Calculated properties

[DFT-r2SCAN] Y3Pd2Au3 (P4/mmm) (remark: with spin-orbit coupling): energy above competing phases = 46 meV/atom
[r2SCAN+rVV10] As1 Bi3 Ga4 (I4̄2m, #121) (remark: with spin-orbit coupling): energy above competing phases = 51 meV/atom
[rev-vdW-DF2] Hg1 S2 Zr1 (R3̄m, #166) (remark: with spin-orbit coupling): energy above competing phases = 33 meV/atom
[r2SCAN+rVV10] TlLaTe4 (P4/nbm) (remark: with spin-orbit coupling): energy above competing phases = 31 meV/atom
[DFT-r2SCAN] Au1 Bi1 O2 (P2₁/m, #11) (remark: with spin-orbit coupling): energy above competing phases = 66 meV/atom
[DFT-r2SCAN] Ga1 Mn5 (Cmmm, #65): energy above competing phases = 14 meV/atom, states at Fermi level = 0.60 per eV per atom
[DFT-r2SCAN] N3 Zr4 (R3̄m, #166): energy above competing phases = 9 meV/atom, cohesive energy = 6.99 eV/atom, states at Fermi level = 0.61 per eV per atom
[r2SCAN+rVV10] Bi1 In2 P1 (I4̄2d, #122) (remark: with spin-orbit coupling): energy above competing phases = 45 meV/atom
[r2SCAN+U] Mn1 O6 Pb2 W1 (Fm3̄m, #225) (remark: with spin-orbit coupling): energy above competing phases = 53 meV/atom
[r2SCAN+rVV10] Bi2 Pu1 (Cmcm, #63): energy above competing phases = -71 meV/atom, cohesive energy = 3.49 eV/atom, states at Fermi level = 0.74 per eV per atom
[DFT-r2SCAN] O15 Pb5 Ti3 Zr2 (Pmm2, #25) (remark: with spin-orbit coupling): energy above competing phases = 34 meV/atom
[DFT-r2SCAN] Ni1 Ti2 Zr1 (Cmcm, #63): energy above competing phases = 44 meV/atom, cohesive energy = 5.12 eV/atom, states at Fermi level = 1.18 per eV per atom
[HSE06+D3] Sb1 Sc1 Te3 (Pnma, #62) (remark: with spin-orbit coupling): energy above competing phases = 31 meV/atom
[DFT-r2SCAN] Bi1 Sc2 Se1 (P6₃/mmc, #194): energy above competing phases = 28 meV/atom, states at Fermi level = 0.64 per eV per atom
[r2SCAN+rVV10] As2 Ca1 P1 (P1̄, #2): energy above competing phases = 24 meV/atom, cohesive energy = 3.67 eV/atom, states at Fermi level = 0.01 per eV per atom
[DFT-HSE06] Au1 Lu1 O2 (R3̄m, #166) (remark: with spin-orbit coupling): energy above competing phases = 47 meV/atom
[r2SCAN+rVV10] alpha-SnO (P4/nmm) (remark: with spin-orbit coupling): energy above competing phases = 45 meV/atom
[r2SCAN+rVV10] As1 Bi3 In4 (P4̄3m, #215) (remark: with spin-orbit coupling): energy above competing phases = 34 meV/atom
[DFT-r2SCAN] TiTa3B8 (P6/mmm) (remark: with spin-orbit coupling): energy above competing phases = 42 meV/atom
[r2SCAN+rVV10] Na1 Tl1 (Cmcm, #63) (remark: with spin-orbit coupling): energy above competing phases = 65 meV/atom
[DFT-r2SCAN] Au2 Hf1 In1 (Fm3̄m, #225) (remark: with spin-orbit coupling): energy above competing phases = 79 meV/atom
[r2SCAN+rVV10] Bi2 Ga4 Ge1 Te1 (I4̄2m, #121) (remark: with spin-orbit coupling): energy above competing phases = 37 meV/atom
[DFT-r2SCAN] Cr4 Mn1 S8 Zn1 (F4̄3m, #216): energy above competing phases = 1 meV/atom
[DFT-r2SCAN] Ba10 Bi4 O3 (I4/mmm, #139) (remark: with spin-orbit coupling): energy above competing phases = 41 meV/atom
[DFT-r2SCAN] Sb3 Sn1 (R3̄m, #166): energy above competing phases = 44 meV/atom, cohesive energy = 2.69 eV/atom, states at Fermi level = 0.39 per eV per atom
[r2SCAN+U] Cu6 Lu1 Na1 O8 (Pm3̄, #200): energy above competing phases = 22 meV/atom
[DFT-r2SCAN] Si1 Ta2 (Pnma, #62) (remark: with spin-orbit coupling): energy above competing phases = 38 meV/atom
[DFT-r2SCAN] As1 Ni1 Ta2 (P2₁/m, #11) (remark: with spin-orbit coupling): energy above competing phases = 32 meV/atom
[r2SCAN+rVV10] Hf2 Sb3 Sc3 (P6₃/mcm, #193) (remark: with spin-orbit coupling): energy above competing phases = 31 meV/atom
[DFT-r2SCAN] Al1 V4 W3 (Im3̄m, #229) (remark: with spin-orbit coupling): energy above competing phases = 31 meV/atom
[r2SCAN+U] Na2 Ni3 O5 (P1̄, #2): energy above competing phases = 40 meV/atom
[r2SCAN+U] Bi2FeO6 (P312) (remark: with spin-orbit coupling): energy above competing phases = 84 meV/atom